{"compound": "Nb2W2Mo3", "space_group": "R3m, rhombohedral", "system": "pressure: 5 GPa", "method": "PBEsol", "calculated bandgap energy [eV]": 0.00}
{"compound": "LiCaInF6", "space_group": "P-31c", "system": "on the lattice of LiCaGaF6", "method": "PBE", "remark": "without LO-TO splitting", "highest optical phonon frequency at Γ [1/cm]": 542}
{"compound": "Ga5PAs4", "space_group": "R3m, rhombohedral", "system": "under biaxial strain of +0.5% in the (0001) plane", "method": "GFN1-xTB (tight binding)", "strain energy Es [meV per atom]": 0.437, "mean in-plane stress (negative in compression) [GPa]": 0.600}
{"compound": "PtNiSi", "space_group": "P3m1, trigonal", "method": "PBE", "cell length a [angstrom]": 3.895, "c lattice constant [angstrom]": 6.280, "crystal density [g/cm^3]": 11.34, "average distance from each atom to its closest neighbor [angstrom]": 2.341}
{"compound": "NiCu2Al", "space_group": "P2/m, monoclinic", "method": "PBEsol", "minimum first-shell distance around Cu [angstrom]": 2.486, "longest Cu–neighbour distance in the first coordination sphere [angstrom]": 2.706}
{"compound": "NiNbO3", "space_group": "P1, triclinic", "method": "PBE+U", "volume [Å3/atom]": 11.4}
{"compound": "Al8P2As3Sb3", "space_group": "P3m1", "system": "+2.4% uniaxial strain along [0001], other dimensions held", "method": "PBE", "calculated bandgap energy [eV]": 0.19}
{"compound": "In3Al4P3As4", "space_group": "R3m", "system": "at 1.5 GPa", "method": "PBEsol", "conduction-band effective mass [m_0]": 0.36}
{"compound": "Ge5SiN8", "space_group": "R-3m", "system": "+0.75% biaxial strain in the (11-20) plane", "method": "HSE06@PBE", "calculated bandgap energy [eV]": 3.13}
{"compound": "InGaScN3", "space_group": "I4mm, tetragonal", "method": "MACE-MPA-0 (machine-learned potential)", "ΔEf [eV atom⁻¹]": -0.50}
{"compound": "Cu2InAlO4", "space_group": "P2/m", "system": "-1.6% biaxial strain in the (001) plane", "method": "PBE", "cell length a [angstrom]": 5.387, "b lattice parameter [angstrom]": 3.054, "c lattice constant [angstrom]": 6.070, "crystal density [g/cm^3]": 5.806, "average distance from each atom to its closest neighbor [angstrom]": 1.909, "minimum first-shell distance around O [angstrom]": 1.858}
{"compound": "CoCuAl2", "space_group": "R3m", "method": "MACE-MPA-0 (machine-learned potential)", "frequency of the lowest Γ-point optical mode (negative values denote imaginary frequencies) [1/cm]": 94.14}